Cs4SrCaMg2Bi4 (I-42m) | HSE06 | directionally averaged hole effective mass (harmonic mean) 0.709 mₑ | excess enthalpy over a mechanical mixture of P-4m2 Cs2SrMgBi2 and P-4m2 Cs2CaMgBi2 0.718 meV per atom
ScHfPd6 (P4/mmm), Pd-site Cu (CuPd) (next to 8 Pd and 4 Sc), 1 in 24 | PBEsol (remark: doubtful) | energy of substitution 0.52 eV
Ba2PdGa2, (001) slab, about 11 Å thick (on the ordered crystal's own axes) | r2SCAN | work function φ 2.37 eV
KCdN3O6 (R3), neutral N vacancy, 33-atom cell | HSE06 | calculated widest band gap in the vicinity of the Fermi level 2.925 eV | calculated ε(lowest unoccupied) − ε(highest occupied) 2.925 eV | total spin moment m_s of the cell 1 μ_B | largest atomic spin magnetic moment 0.372 μ_B